Simulation summary

When the reaction Ni(CH2CHCH2)2* → Ni(CH2CHCH2)(CH2CHCH)* + H* on Si-terminated NiSi2(111) precovered with 7.8 Cl per nm² (1.15 nm² cell) is calculated with harmonic transition-state theory on optB88-vdW//rev-vdW-DF2 (remark: the same calculation in rev-vdW-DF2 missed its lab check on clean surfaces' barriers; it may split as it lands; the surface itself rearranges; the layer rearranges into a higher form than its reference, and a lower one may exist; may be too fast, as any rise to the separated fragments isn't counted), the log10 of the forward rate coefficient in s⁻¹ at 200 °C is -9.7, the log10 of the forward rate coefficient in s⁻¹ at 300 °C is -5.9 and the log10 of the forward rate coefficient in s⁻¹ at 400 °C is -3.2.

When the Sn_Hf–F_O center in baddeleyite-type HfO₂ (q = 0, S = 1/2, 3-fold coordinated O site with a mean Hf–O distance of 2.08 Å, approximate C1 symmetry) is calculated with HSE06 hybrid DFT (remark: this charge is never the stable one), the total net spin on fluorine atoms is 0.06 electrons, the total net spin on hafnium atoms is 0.06 electrons, the total net spin on oxygen atoms is 0.46 electrons and the total net spin on tin atoms is 0.42 electrons.

When the second transition state in the aqueous cleavage of the Si-C bond of Si(OH)3-CH3 (a cluster model of a low-k organosilicate) by acid hydrolysis with H3O⁺ (2 further explicit waters, etchant at 1 mol/L, dissociative path; at this point: H transfer) is calculated with B3LYP-D4/C-PCM, the length of the Si–C bond to the leaving group is 3.040 angstrom and the abs(ν_imag) is 358 cm⁻¹.

We ran r2SCAN-D4//ωB97X-D3(BJ) on the reactant adduct in the vapor-phase protolysis step TaBr₅ + CH₃CH₂OH → Ta(CH₃CH₂O)Br₄ + HBr (2S+1 = 1) (remark: not checked against measurements) and found that its enthalpy change from the free reactants at 298 K is -83.5 kJ/mol.

We ran RPBE at r2SCAN's lattice on the Si_Y–Ge_Y center in bixbyite Y₂O₃ (charge +2, C1 symmetry, local vibrational mode: the 3rd highest of 4 found about its light atoms) (remark: its lab check passed, but had no case like this) and found that its harmonic wavenumber is 738 cm⁻¹.

When α-Ga2O3 (R-3c) with Zr on 1.56% of the Ga sites (6.5×10²⁰ cm⁻³) (periodic array of neutral dopants, at the undoped r2SCAN lattice, no spin-orbit coupling) is calculated with TASK on r2SCAN geometries (remark: not checked against measurements), the rms electron–defect scattering matrix element of the dopant multiplied by supercell volume Ω, for q = 0.59 Å⁻¹ at 1.04 eV from the conduction band edge is 29 eV Å³.

When an O vacancy near the a-Al₂O₃/SnO(001) interface (site in the amorphous Al₂O₃ film, 3.8 Å off interface 2, CN = 3 (Al)) is calculated with TASK (remark: one site in one model; a nearby site is lower; a lower state of another sort isn't counted; not converged with the cell's size; a lower structure may be missing; the same calculation in HSE06 missed its lab check), the defect effective U parameter centered on charge state +1 is 0.87 eV.

When an O atom (bonded to 1 In and 3 Zn; 3.42 Å from the defect) at an O vacancy (charge +2; the missing O was bonded to 2 In and 1 Zn; nearest metals In at 2.4 Å, In at 2.4 Å, Zn at 2.7 Å, Zn at 3.0 Å and Zn at 3.4 Å) in In-Zn-O in the amorphous phase (In:Zn at. ratio 1:3) is calculated with r2SCAN meta-GGA (remark: such values missed their lab check; a learned potential made the glass), the ¹⁷O quadrupole coupling C_Q (eQV_zz/h) is 2.56 MHz and the ηQ is 0.28.

When solute Y atoms in Mo in Im3̄m, #229 is calculated with r2SCAN meta-GGA (remark: this method missed its lab check on differences between solutes), the activation energy for vacancy-mediated diffusion at equilibrium, referenced to the most stable site is 4.18 eV.

We ran r2SCAN+rVV10//rev-vdW-DF2 on the surface reaction HCl(a) → Cl(a) + H(a) over Si-terminated PtSi(011) (cell axes b < a < c) precovered by Pt at 7.6 per nm² (1.58 nm² of surface per periodic cell) (remark: the same calculation in rev-vdW-DF2 missed its lab check on clean surfaces' barriers; the surface itself rearranges; the layer rearranges into a lower form than its reference; the layer has a lower arrangement that the search missed; the saddle has no imaginary mode on a rigid slab) and found that its reverse activation energy relative to the separately adsorbed products is 1.73 eV.

When an O atom (bonded to 3 Ga; 2.59 Å from the defect) at an O vacancy holding two H (charge +2; as one H on metal and a hydroxyl; the missing O was bonded to 1 In and 2 Ga; nearest metals Ga at 1.8 Å, Ga at 1.9 Å, In at 2.3 Å, Ga at 3.1 Å and Ga at 3.3 Å) in In-Ga-O in the amorphous phase (In:Ga at. ratio 1:5) is calculated with LAK on r2SCAN geometries (remark: such values missed their lab check; a learned potential made the glass), the ¹⁷O quadrupole coupling C_Q (eQV_zz/h) is 5.00 MHz.

When the N_O–Hf_Si center in α-quartz SiO₂ (charge +1, spin 1, about C1 symmetry, nucleus: O with 1 Si at 1.61 Å and 1 Hf at 1.91 Å, 2.78 Å from the atom with the most spin) is calculated with HSE06 hybrid DFT, the smallest-magnitude principal value of the ¹⁷O hyperfine tensor is -2.79 MHz, the intermediate-magnitude principal value of the ¹⁷O hyperfine tensor is -3.11 MHz, the ¹⁷O HFC principal value Aii (greatest in magnitude) is -8.53 MHz and the core contribution to the ¹⁷O Fermi contact term is 1.49 MHz.

We ran r2SCAN meta-GGA on Tc on Ga's site in zinc-blende GaP in F-43m (charge 0) and found that its P Bader charge averaged over 4 atoms located 2.3 Å from the center of the defect is -0.67 e, its Ga Bader charge averaged over 9 atoms located 3.8 Å from the center of the defect is 0.78 e and its Ga Bader charge averaged over 3 atoms located 3.9 Å from the center of the defect is 0.78 e.

We ran r2SCAN+rVV10 on the reaction Fe* + 3 F* + SiBr4(g) → Fe vacancy + FeF2Br(g) + SiFBr3(g) at a top Fe atom (originally bonded to 5 F) on fivefold-coordinated site on FeF₃(011̄2) (simulation cell with a 1.33 nm² cross-section parallel to the surface) (remark: this method missed its lab check on which materials etch) and found that its overall reaction energy per atom removed is 3.92 eV.

We ran r2SCAN+rVV10 on EtNH2 adsorbed on Si(111), with one H on each top Si atom (not dissociated, surface concentration 0.87E14 cm-2) and found that its net charge of the adsorbed species by Bader partitioning is -0.01 e and its ΔE_vac on adsorption is 0.30 eV.

We ran r2SCAN meta-GGA on Os on O's site in IrO2 in P42/mnm (rich limits set by the pure elements or spontaneous vacancies, ignoring other compounds) (remark: not checked against measurements) and found that its Os impurity formation energy in the Ir-rich limit, referenced to bulk Os is 5.88 eV and its Os impurity formation energy in the O-rich limit, referenced to bulk Os is 7.31 eV.